crystal	space group	method	result
Co4Fe	R-3m, No. 166	HSE06	DOS near EF (about ±0.4 eV) 0.452 states/eV per atom; spin polarisation near the Fermi level -56.72 %; maximum site-projected spin moment 3.082 μB
TiPtPdAu	I-4m2, No. 119	SevenNet-l3i5 (machine-learned potential)	K0 189 GPa